DFT results

Si5C (space group C2/m), As replacing Si (site 1 of 5), 1 out of 20 | DFT-LDA | average DOS within approximately ±0.4 eV of the Fermi level: 0.146 states/eV per atom
Y3Sc3FeSbP (space group Pm) | LAK | average DOS within approximately ±0.4 eV of the Fermi level: 0.868 states/eV per atom | formation energy referenced to the Amm2 phases of Y3Sc3FeSb2 and Y3Sc3FeP2: 8.655 meV atom⁻¹
MoPt2Si3 (space group Pmc21) | GGA-PBEsol | average DOS within approximately ±0.4 eV of the Fermi level: 0.215 states/eV per atom
Hf3ZrCN3 (space group Cm) | GGA-PBE | average DOS within approximately ±0.4 eV of the Fermi level: 0.268 states/eV per atom